First-principles data

## Pt2Mo-type Ni₂V [Immm], (100)-oriented surface, 6.3 Å thin film
PET-OMAD-S (machine-learned potential) results
surface energy: 2.9 J m-2

## AgMg₂ [I4/mmm], (001)-oriented surface, 5.0 Å thin film
r2SCAN+D3(BJ) results
remark: doubtful: it includes the strain energy of another functional's geometry
surface energy: 1.0 J m-2

## AuPd [R-3m], (11-20)-oriented surface, 9.8 Å thin film
DFT-LDA results
surface energy: 1.8 J m-2

## AgF₄Y [R-3m], (11-20)-oriented surface, 7.9 Å thin film
DFT (PBE) results
surface energy: 0.4 J m-2

## AuCu₃Sn₄ [C2/m], (010)-oriented surface, 8.4 Å thin film
PET-OMat-S (machine-learned potential) results
surface energy: 0.7 J m-2

## MgO, (110)-oriented surface, 4.5 Å thin film
DFT (r2SCAN) results
surface energy: 2.6 J m-2
experimental value: MgO (Fm-3m): surface energy = 1.2 J/m² (single crystal, solid-vapour)

## MoRu [Pm-3m], (110)-oriented surface, 8.8 Å thin film
DFT (PBEsol) results
remark: doubtful: it includes the strain energy of another functional's geometry
surface energy: 2.0 J m-2

## AsIn₂P [P3m1], (11-20)-oriented surface, 8.6 Å thin film
MACE-MPA-0+D3(BJ) (machine-learned potential) results
surface energy: 0.6 J m-2

## SnGe2O6 [C2/c], (001) surface, 8.0 Å film
SevenNet-0 (machine-learned potential) results
surface energy: 1.3 J m-2

## wurtzite InP [P63mc], (11-20) surface, 8.4 Å film
PBE+D4 results
surface energy: 0.7 J m-2
experimental value: InP (F-43m): surface energy = 0.86 J/m² ((110) face, fracture surface energy)

## CoNiSi₄ [P4/mmm], (101)-oriented surface, 12.3 Å thin film
DFT (PBE) results
remark: doubtful: it includes the strain energy of another functional's geometry
surface energy: 1.3 J m-2

## CoFe₂Pd [P4/mmm], (110)-oriented surface, 7.8 Å thin film
DFT (PBE) results
surface energy: 2.0 J m-2

## rock-salt HfC [Fm-3m], (001) surface, 13.9 Å film
DFT (PBEsol) results
surface energy: 2.0 J m-2
experimental value: HfC (phase not stated): mean surface energy = 2.13 J/m² (1723 K, multiphase equilibrium)

## Rb2PtS2 [Immm], (100) surface, 5.5 Å film
DFT (PBE) results
surface energy: 0.8 J m-2

## YSc2InN4 [I4/mmm], (100) surface, 7.0 Å film
DFT-LDA results
remark: doubtful: it includes the strain energy of another functional's geometry
surface energy: 1.3 J m-2

## In3Al2GaP3As3 [Cm], (010) surface, 6.1 Å film
DFT (PBEsol) results
surface energy: 0.8 J m-2

## Pd, (110)-oriented surface, 5.5 Å thin film
SevenNet-l3i5 (machine-learned potential) results
surface energy: 1.3 J m-2
experimental value: Pd (fcc, Fm-3m): mean surface energy = 2.1 J/m²

## MoNW [I-4m2], (100)-oriented surface, 6.3 Å thin film
DFT (PBE) results
remark: doubtful: it includes the strain energy of another functional's geometry
surface energy: 1.9 J m-2

## GeO₄Zr [Cmmm], (010)-oriented surface, 6.7 Å thin film
DFT (PBEsol) results
surface energy: 0.9 J m-2

## Cu₅Ni [C2/m], (010)-oriented surface, 15.1 Å thin film
DFT (PBEsol) results
surface energy: 2.0 J m-2

## Ge₂MoSi₄W₂ [Imm2], (010)-oriented surface, 19.6 Å thin film
DFT (r2SCAN) results
remark: doubtful: it includes the strain energy of another functional's geometry
surface energy: 2.4 J m-2

## CdTe₂Zn [Cm], (010)-oriented surface, 11.1 Å thin film
DFT (PBEsol) results
surface energy: 0.3 J m-2

## β-PdZn [P4/mmm], (101)-oriented surface, 13.3 Å thin film
DFT (PBE) results
surface energy: 1.1 J m-2

## costibite CoSSb [Pmn2₁], (100)-oriented surface, 5.4 Å thin film
DFT (PBE) results
remark: doubtful: it includes the strain energy of another functional's geometry
surface energy: 1.1 J m-2